First-principles data

Q: What does DFT (r2SCAN) give for the 57Fe nuclear gamma resonance (NGR) spectrum of NaBaFe₄As₄ (space group Cmmm)?
A: The isomeric shift of Fe referred to alpha iron is 0.34 mm/s, the Fe quadrupole splitting is 0.59 mm/s, the iron electric field gradient (V_zz) is 3.14 ×10²¹ V/m², the electric field gradient asymmetry η at the iron nucleus is 0.92 and the integrated spin magnetisation in the sphere centred on the iron site is 2.90 Bohr magnetons.

Q: What does r2SCAN+rVV10 give for the 57Fe nuclear gamma resonance (NGR) spectrum of C₂₄H₁₆Cl₄Cu₂FeN₈ (space group P1̄)?
A: The isomeric shift of Fe referred to alpha iron is 0.27 mm/s, the Fe quadrupole splitting is 0.73 mm/s, the iron electric field gradient (V_zz) is 4.14 ×10²¹ V/m² and the electric field gradient asymmetry η at the iron nucleus is 0.57.